compound, symmetry, case, method, remark, result, measured
gamma0-Li2MgSiO4, -, valence-band holes, HSE06 + spin-orbit coupling, "The holes are so heavy that they may hop rather than move in bands, which the calculation assumes", Seebeck coefficient at 300 K (doping 1e+18 per cm³) 756 μV/K; Seebeck coefficient at 300 K (doping 1e+19 per cm³) 557 μV/K; Seebeck coefficient at 300 K (doping 1e+20 per cm³) 359 μV/K; Seebeck coefficient at 300 K (doping 1e+21 per cm³) 164 μV/K, -
Ba2Sr2P2O, I4/mmm, conduction electrons, r²SCAN + spin-orbit coupling, "The undoped crystal's own electrons and holes change the coefficient by 10 μV/K or more up to 10¹⁸ per cm³ at 900 K, and the second set's often at heavier doping and lower temperature too. Those values hang on the gap, and on giving electrons and holes the same relaxation time. r2SCAN usually makes a gap too narrow. HSE06 gives these bands a gap of 1.19 eV", highest power factor over relaxation time (300 K) 2.8 ×10¹⁰ W/(m K² s); highest power factor over relaxation time (600 K) 7.4 ×10¹⁰ W/(m K² s); highest power factor over relaxation time (900 K) 13 ×10¹⁰ W/(m K² s), -
Nd2MoO6, I41/acd, at 300 K, r²SCAN, -, frequency below which heat is carried (50%) 74 cm-1; frequency below which heat is carried (90%) 434 cm-1, -
2H-AlP, -, -, r²SCAN, -, nearest neighbours (Al–P) 2.37 Å, -
K2MgMo2O8·2H2O, P-1, -, r²SCAN, -, mean on site force constant (K) 44 N/m; mean on site force constant (Mg) 147 N/m; mean on site force constant (Mo) 994 N/m; mean on site force constant (O) 317 N/m; mean on site force constant (H) 256 N/m, -
SrIn2P2, R-3m, -, HSE06 + spin-orbit coupling, -, undoped conductivity over relaxation time (600 K) 0.00022 ×10¹⁸ per Ω m s; undoped conductivity over relaxation time (900 K) 0.0091 ×10¹⁸ per Ω m s, -
AgInS2, Pna21, -, r²SCAN, -, refractive indices for light polarised (along a) 2.529; refractive indices for light polarised (along b) 2.517; refractive indices for light polarised (along c) 2.556, "AgInS2 (chalcopyrite, I-42d): refractive index = 2.5"
Sr2ZrSnO6, P21/c, -, r²SCAN, -, highest phonon frequency 777 cm-1; mean phonon frequency 310 cm-1; Debye temperature of the mean phonon frequency 594 K; widest phonon gap 104 cm-1; zero point energy 57.6 meV/atom; isochoric specific heat at 298 K 0.420 J/(g K), -